Simulation summary

Calculations on BiSBr [C2/m, no. 12] with r2SCAN+rVV10 with independent particles and r2SCAN+rVV10's gap yield an electronic contribution to the relative permittivity at the independent-particle level of 8.17 and a variation of the optical absorption onset with polarisation of 0.35 eV.

With r2SCAN with independent particles and HSE06's gap, we obtain for BaTi(AsO4)2 [C2/m] an electronic contribution to the relative permittivity at the independent-particle level of 3.35, a V-number of 31.0, a variation of the optical absorption onset with polarisation of 0.28 eV and an α at λ = 589 nm of 0.00 per μm.

With r2SCAN+rVV10 with independent particles and HSE06's gap, we obtain for CaSnSiS4 [Pnma, no. 62] an electronic contribution to the relative permittivity at the independent-particle level of 5.97, a variation of the optical absorption onset with polarisation of 0.21 eV and a maximum theoretical power conversion efficiency (PCE) of a solar absorber layer 500 nm thick of 5.0 %.

Calculations on sulvanite-type Cu3TaS4 [P-43m, no. 215] with r2SCAN with independent particles and HSE06's gap yield an electronic contribution to the relative permittivity at the independent-particle level of 6.07, a V-number of 11.7, a variation of the optical absorption onset with polarisation of 0.00 eV, a maximum theoretical power conversion efficiency (PCE) of a solar absorber layer 500 nm thick of 1.2 % and an α at λ = 589 nm of 0.00 per μm.

Calculations on SrSnSeS [I-4m2, no. 119] with r2SCAN with independent particles and vdW-DF3-opt2's gap yield an electronic contribution to the relative permittivity at the independent-particle level of 13.11 and a variation of the optical absorption onset with polarisation of 1.08 eV.

Calculations on Ge2ON2 [Cmc21] (gap: HSE06, wavelength: 589, thickness: 500) with r2SCAN+rVV10 with independent particles and HSE06's gap yield an electronic contribution to the relative permittivity at the independent-particle level of 3.62.

With an independent-particle absorption spectrum (r2SCAN, shifted to HSE06's gap), we obtain for TaOI2 [C2/m, no. 12] an electronic contribution to the relative permittivity at the independent-particle level of 6.49, a Δn(ω→0) in the IPA of 0.376, an index of refraction n(λ → ∞) at the independent-particle level of 2.55 and a calculated offset of the absorption edge above Eg of 0.53 eV.

With r2SCAN+rVV10 with independent particles and HSE06's gap, we obtain for Hg3Ta2O2F8 [P1, no. 1] an electronic contribution to the relative permittivity at the independent-particle level of 4.53, a variation of the optical absorption onset with polarisation of 1.80 eV, a maximum theoretical power conversion efficiency (PCE) of a solar absorber layer 500 nm thick of 17.0 % and an α at λ = 589 nm of 0.00 per μm.

With r2SCAN+rVV10 with independent particles and HSE06's gap, we obtain for MgGa2Se2S2 [R-3m, no. 166] an electronic contribution to the relative permittivity at the independent-particle level of 5.99, a variation of the optical absorption onset with polarisation of 0.06 eV, a maximum theoretical power conversion efficiency (PCE) of a solar absorber layer 500 nm thick of 15.2 % and an α at λ = 589 nm of 0.58 per μm.

Calculations on MgZn2P2 [P-3m1, no. 164] with an independent-particle absorption spectrum (r2SCAN, shifted to HSE06's gap) yield an electronic contribution to the relative permittivity at the independent-particle level of 10.14, a Δn(ω→0) in the IPA of 0.030, an index of refraction n(λ → ∞) at the independent-particle level of 3.18, a variation of the optical absorption onset with polarisation of 0.04 eV and a calculated offset of the absorption edge above Eg of 1.50 eV.

With r2SCAN+rVV10 with independent particles and HSE06's gap, we obtain for LiAgTe2 [Pnma, no. 62] an electronic contribution to the relative permittivity at the independent-particle level of 11.63, a variation of the optical absorption onset with polarisation of 0.30 eV, a maximum theoretical power conversion efficiency (PCE) of a solar absorber layer 30 nm thick of 15.6 % and an α at λ = 589 nm of 22.07 per μm.

With r2SCAN with independent particles and rev-vdW-DF2's gap, we obtain for MgIn2Te4 [I-4, no. 82] an electronic contribution to the relative permittivity at the independent-particle level of 9.64 and a variation of the optical absorption onset with polarisation of 0.09 eV.

Calculations on CsRbBr6 [P21/m] with r2SCAN with independent particles and HSE06's gap yield an electronic contribution to the relative permittivity at the independent-particle level of 3.99, a V-number of 8.6, a variation of the optical absorption onset with polarisation of 0.13 eV and an α at λ = 589 nm of 0.00 per μm.

Calculations on Li2CeN2 [P-3m1, no. 164] with r2SCAN with independent particles and r2SCAN's gap yield an electronic contribution to the relative permittivity at the independent-particle level of 8.13 and a variation of the optical absorption onset with polarisation of 0.15 eV.